{"formula": "C18H8N5S2", "sg": "P21/m", "xc": "r2SCAN+rVV10", "plasma energy [eV]": 0.75, "rms electron group velocity at EF [×10⁵ m/s]": 1.45, "interconnect figure of merit ρλ [×10⁻¹⁶ Ω m²]": 131, "smallest principal plasma frequency [eV]": 0.09, "maximum Drude plasma frequency [eV]": 1.30, "electrical resistivity times electron mean free path (ρ·λ) for transport along the best axis [×10⁻¹⁶ Ω m²]": 44.3}
{"formula": "lanthanum scandium telluride LaScTe2", "sg": "#166", "xc": "r2SCAN+rVV10", "plasma energy [eV]": 4.50, "rms electron group velocity at EF [×10⁵ m/s]": 5.79, "interconnect figure of merit ρλ [×10⁻¹⁶ Ω m²]": 15.0, "smallest principal plasma frequency [eV]": 4.41, "maximum Drude plasma frequency [eV]": 4.68, "electrical resistivity times electron mean free path (ρ·λ) for transport along the best axis [×10⁻¹⁶ Ω m²]": 14.2}
{"formula": "titanium tantalum vanadium boride TiTa2V2B6", "sg": "#65", "xc": "r2SCAN", "plasma energy [eV]": 3.49, "rms electron group velocity at EF [×10⁵ m/s]": 4.72, "interconnect figure of merit ρλ [×10⁻¹⁶ Ω m²]": 20.3, "smallest principal plasma frequency [eV]": 3.24, "maximum Drude plasma frequency [eV]": 3.69, "electrical resistivity times electron mean free path (ρ·λ) for transport along the best axis [×10⁻¹⁶ Ω m²]": 17.5}
{"formula": "yttrium gold selenide Y5AuSe4", "sg": "#87", "xc": "r2SCAN", "plasma energy [eV]": 1.92, "rms electron group velocity at EF [×10⁵ m/s]": 3.54, "interconnect figure of merit ρλ [×10⁻¹⁶ Ω m²]": 50.7, "smallest principal plasma frequency [eV]": 1.47, "maximum Drude plasma frequency [eV]": 2.11, "electrical resistivity times electron mean free path (ρ·λ) for transport along the best axis [×10⁻¹⁶ Ω m²]": 43.1}
{"formula": "Ti-Fe-Ga compound Ti2FeGa", "sg": "#123", "xc": "r2SCAN", "plasma energy [eV]": 2.94, "rms electron group velocity at EF [×10⁵ m/s]": 3.31, "interconnect figure of merit ρλ [×10⁻¹⁶ Ω m²]": 20.1, "smallest principal plasma frequency [eV]": 1.88, "maximum Drude plasma frequency [eV]": 3.35, "electrical resistivity times electron mean free path (ρ·λ) for transport along the best axis [×10⁻¹⁶ Ω m²]": 15.7}
{"formula": "barium platinum phosphide Ba2Pt5P", "sg": "#107", "xc": "r2SCAN", "plasma energy [eV]": 3.68, "rms electron group velocity at EF [×10⁵ m/s]": 7.83, "interconnect figure of merit ρλ [×10⁻¹⁶ Ω m²]": 29.4, "smallest principal plasma frequency [eV]": 1.12, "maximum Drude plasma frequency [eV]": 4.44, "electrical resistivity times electron mean free path (ρ·λ) for transport along the best axis [×10⁻¹⁶ Ω m²]": 20.4}
{"formula": "La-Ag-Au compound La4Ag2Au3", "sg": "#12", "xc": "r2SCAN", "plasma energy [eV]": 2.60, "rms electron group velocity at EF [×10⁵ m/s]": 2.87, "interconnect figure of merit ρλ [×10⁻¹⁶ Ω m²]": 22.8, "smallest principal plasma frequency [eV]": 2.39, "maximum Drude plasma frequency [eV]": 2.85, "electrical resistivity times electron mean free path (ρ·λ) for transport along the best axis [×10⁻¹⁶ Ω m²]": 19.6}
{"formula": "niobium iridium boride NbIrB3", "sg": "#63", "xc": "r2SCAN", "plasma energy [eV]": 4.43, "rms electron group velocity at EF [×10⁵ m/s]": 5.44, "interconnect figure of merit ρλ [×10⁻¹⁶ Ω m²]": 14.7, "smallest principal plasma frequency [eV]": 3.14, "maximum Drude plasma frequency [eV]": 5.22, "electrical resistivity times electron mean free path (ρ·λ) for transport along the best axis [×10⁻¹⁶ Ω m²]": 11.0}
{"formula": "Sc-Cu-Ga compound Sc3CuGa3", "sg": "#12", "xc": "r2SCAN", "plasma energy [eV]": 2.52, "rms electron group velocity at EF [×10⁵ m/s]": 2.69, "interconnect figure of merit ρλ [×10⁻¹⁶ Ω m²]": 23.3, "smallest principal plasma frequency [eV]": 1.93, "maximum Drude plasma frequency [eV]": 3.05, "electrical resistivity times electron mean free path (ρ·λ) for transport along the best axis [×10⁻¹⁶ Ω m²]": 18.2}
{"formula": "barium ytterbium cadmium antimonide BaYbCdSb2", "sg": "#36", "xc": "r2SCAN+rVV10", "plasma energy [eV]": 0.68, "rms electron group velocity at EF [×10⁵ m/s]": 1.70, "interconnect figure of merit ρλ [×10⁻¹⁶ Ω m²]": 297, "smallest principal plasma frequency [eV]": 0.38, "maximum Drude plasma frequency [eV]": 1.02, "electrical resistivity times electron mean free path (ρ·λ) for transport along the best axis [×10⁻¹⁶ Ω m²]": 158}
{"formula": "Ti8PdAg3", "sg": "P4/mmm", "xc": "r2SCAN", "plasma energy [eV]": 3.34, "rms electron group velocity at EF [×10⁵ m/s]": 3.71, "interconnect figure of merit ρλ [×10⁻¹⁶ Ω m²]": 17.4, "smallest principal plasma frequency [eV]": 3.28, "maximum Drude plasma frequency [eV]": 3.47, "electrical resistivity times electron mean free path (ρ·λ) for transport along the best axis [×10⁻¹⁶ Ω m²]": 15.9}
{"formula": "Ba-Ag-In-Ga compound Ba2AgIn3Ga4", "sg": "#115", "xc": "r2SCAN", "plasma energy [eV]": 3.93, "rms electron group velocity at EF [×10⁵ m/s]": 6.56, "interconnect figure of merit ρλ [×10⁻¹⁶ Ω m²]": 22.2, "smallest principal plasma frequency [eV]": 3.02, "maximum Drude plasma frequency [eV]": 4.32, "electrical resistivity times electron mean free path (ρ·λ) for transport along the best axis [×10⁻¹⁶ Ω m²]": 18.2}